Simulation summary

With r2SCAN, we obtain for the V_As–Be_Ga pair in GaAs (total magnetic moment 0 μB for q = +2 and 1 μB for q = +1) (remark: one charge is never the lowest (negative U); this method missed its lab check) a transition level above valence band (+2/+1) of 0.23 eV and a transition level below conduction band (+2/+1) of 0.73 eV.
With DD-RSH-CAM, we obtain for Ca on As's site in monoclinic As2Se3 (P21/c) (on the 4e site with 3 Se neighbours at a mean 2.42 Å) (remark: this method missed its lab check) a transition level above valence band (+1/-1) of 0.97 eV and a transition level below conduction band (+1/-1) of 1.19 eV.
With HSE06, we obtain for Au_i in 1T-HfS2 (remark: not converged with the cell's size; a lower state may be missing; spin-orbit coupling matters here, and is left out; less sure for a partly filled d or f shell; a charge may not be stable; this method missed its lab check) a transition level above valence band (+3/+2) of 0.39 eV and a transition level below conduction band (+3/+2) of 1.48 eV.
Calculations on the N_i–Sc_Ga pair in GaN (total magnetic moment 2 μB for q = +1 and 1 μB for q = 0) with HISS (remark: this method missed its lab check) yield a transition level above valence band (+1/0) of 1.75 eV and a transition level below conduction band (+1/0) of 2.31 eV.
With HSE06, we obtain for Pb_La in bixbyite La2O3 (lattice site of multiplicity 8 and Wyckoff letter a, bonded to 6 O, bond lengths averaging 2.45 Å) (remark: spin-orbit coupling matters here, and is left out; r2SCAN misplaces the host's 4f levels; a charge may not be stable; the host's gap may be too narrow; this method missed its lab check) a transition level above valence band (-1/-2) of 4.54 eV, a transition level below conduction band (-1/-2) of 0.40 eV, a transition level above valence band (-2/-3) of 4.60 eV and a transition level below conduction band (-2/-3) of 0.34 eV.
Calculations on the H_i–Zn_Si pair in Si (lowest-energy configuration for each charge state) with DD-r2SCAN yield a transition level above valence band (0/-1) of 0.26 eV, a pressure coefficient of the transition level's height above the valence band (0/-1) of -5 meV/GPa and a pressure coefficient of the transition level's depth below the conduction band (0/-1) of -12 meV/GPa.
With G0W0 from r2SCAN + r2SCAN relaxation energies, we obtain for Ir_Ga in GaAl3P4 (P-43m, cubic) (alloy with ordered site occupancies) (remark: spin-orbit coupling matters here, and is left out; less sure for a partly filled d or f shell; not converged with the cell's size; not checked against measurements) a transition level above valence band (+2/+1) of 0.42 eV.
Calculations on Nb_C in Si2CN4 (Aea2, orthorhombic) with r2SCAN with HSE06 band edges (remark: less sure for a partly filled d or f shell; a charge may not be stable; the host's gap may be too narrow; this method missed its lab check) yield a transition level above valence band (+1/0) of 3.23 eV, a transition level below conduction band (+1/0) of 2.54 eV, a transition level above valence band (0/-1) of 3.33 eV and a transition level below conduction band (0/-1) of 2.45 eV.
With G0W0 from r2SCAN + r2SCAN+rVV10 relaxation energies, we obtain for P_Mg in MgZnSe2 (P-4m2, tetragonal) (alloy with ordered site occupancies) (remark: an unsure finite-size correction; a charge may not be stable; the host's gap may be too narrow; not converged with the cell's size; not checked against measurements) a transition level above valence band (+3/+2) of 0.82 eV.
Calculations on Pt_B in Al7BN8 (Cm, monoclinic) (alloy with ordered site occupancies) with r2SCAN with HSE06 band edges (remark: spin-orbit coupling matters here, and is left out; less sure for a partly filled d or f shell; the host's gap may be too narrow) yield a transition level above valence band (-1/-2) of 3.21 eV, a transition level below conduction band (-1/-2) of 1.87 eV, a transition level above valence band (-2/-3) of 4.00 eV and a transition level below conduction band (-2/-3) of 1.09 eV.
With HSE06, we obtain for Ti_Ga in GaP (total magnetic moment 0 μB for q = +1 and 1 μB for q = 0) a transition level above valence band (+1/0) of 0.57 eV and a transition level below conduction band (+1/0) of 1.69 eV. Measurements on GaP (F-43m) find a defect level above the valence band of 1 eV (for Ti, donor).
With DD-r2SCAN, we obtain for Ti on Hf's site next to a vacancy of O in monoclinic HfO2 (P21/c) (in its lowest form at each charge) (remark: not checked against measurements) a transition level above valence band (+2/+1) of 3.42 eV, a pressure coefficient of the transition level's height above the valence band (+2/+1) of 14 meV/GPa and a pressure coefficient of the transition level's depth below the conduction band (+2/+1) of -6 meV/GPa.
With r2SCAN, we obtain for an added Ir atom in a-HfAl2O5 (mean over the most stable site of each cell) (remark: not checked against measurements; a learned potential made the glass) a transition level above valence band (+3/+2) of 0.86 eV, a transition level above valence band (+2/+1) of 1.67 eV and a transition level above valence band (+1/-1) of 3.07 eV.
With DD-PBE0 on r2SCAN geometries, we obtain for an extra iridium atom in amorphous hydrogenated silicon carbide (a-SiC:H) with H content of 42% (mean over the most stable site of each cell) (remark: not checked against measurements; the glass is a bond-switching model; charge or spin leaves the guest in some cells) a transition level above valence band (+1/0) of 1.35 eV and a transition level above valence band (0/-1) of 2.08 eV.
With r2SCAN, we obtain for Au_Si in β-SiC (total magnetic moment 2 μB for q = +1 and 3 μB for q = 0) (remark: this method missed its lab check) a transition level above valence band (+1/0) of 0.34 eV and a transition level below conduction band (+1/0) of 1.38 eV.
Calculations on B_i in YAl3N4 (Cm, monoclinic) (alloy with ordered site occupancies) with DD-RSH-CAM (remark: a lower state may be missing; the guest may have taken a host atom's site; a charge may not be stable; this method missed its lab check) yield a transition level above valence band (+3/+2) of 3.00 eV and a transition level below conduction band (+3/+2) of 1.26 eV.
With r2SCAN with HSE06 band edges, we obtain for Fe on Sc's site in cubic Sc2O3 (Ia-3) (on the 8a site with 6 O neighbours at a mean 2.12 Å) (remark: less sure for a partly filled d or f shell; the host's gap may be too narrow; this method missed its lab check) a transition level above valence band (0/-1) of 3.64 eV and a transition level below conduction band (0/-1) of 2.05 eV.
Calculations on Na_In in InAl3P4 (P-43m, cubic) (alloy with ordered site occupancies) with HSE06 (remark: the host's gap may be too narrow) yield a transition level above valence band (+1/0) of 0.25 eV, a transition level below conduction band (+1/0) of 2.15 eV, a transition level above valence band (0/-1) of 0.68 eV, a transition level below conduction band (0/-1) of 1.72 eV, a transition level above valence band (-1/-2) of 1.09 eV and a transition level below conduction band (-1/-2) of 1.31 eV.
With HSE06, we obtain for Pd_i in hexagonal CdSe (remark: a lower state may be missing; spin-orbit coupling matters here, and is left out; less sure for a partly filled d or f shell; this method missed its lab check) a transition level above valence band (+1/0) of 0.56 eV and a transition level below conduction band (+1/0) of 1.02 eV.
With DD-RSH-CAM, we obtain for Re on In's site in InAl7N8 (Cm) (an ordered alloy) (remark: spin-orbit coupling matters here, and is left out; less sure for a partly filled d or f shell) a transition level above valence band (+1/0) of 3.76 eV, a transition level below conduction band (+1/0) of 1.45 eV, a transition level above valence band (0/-1) of 4.33 eV and a transition level below conduction band (0/-1) of 0.89 eV.
With HSE06 on r2SCAN geometries, we obtain for an added Mo atom in a-SrTiO3 (mean over the most stable site of each cell) (remark: not checked against measurements; a learned potential made the glass; an electronic state is unsure) a transition level above valence band (+1/0) of 3.69 eV.
With HSE06, we obtain for S on O's site next to interstitial H in α-quartz SiO2 (P3221) (net spin 1 μB at charge 0 and 0 μB at charge -1, in a metastable form at charge -1) (remark: one charge is never the lowest (negative U)) a transition level above valence band (0/-1) of 4.76 eV and a transition level below conduction band (0/-1) of 3.07 eV.
With G0W0 from r2SCAN + r2SCAN+rVV10 relaxation energies, we obtain for Pd on Zn's site in ZnTe (F-43m) (remark: spin-orbit coupling matters here, and is left out; less sure for a partly filled d or f shell; not converged with the cell's size; not checked against measurements) a transition level above valence band (-1/-2) of 1.81 eV.
Calculations on N_i in B1 PbSe with HSE06 (remark: a lower state may be missing; spin-orbit coupling matters here, and is left out; may be too deep; this method missed its lab check) yield a transition level above valence band (0/-1) of 0.01 eV and a transition level below conduction band (0/-1) of 0.71 eV.